Compound, Case, Functional, Remark, Mean reaction energy between zero coverage and this coverage [eV]
"initially bare Cu(100), after adsorbing 1.0 I per nm²", "reaction I(g) → I(surface), 1.01 nm² cell", RPBE//r2SCAN+rVV10, r2SCAN+rVV10 missed its lab check, -2.37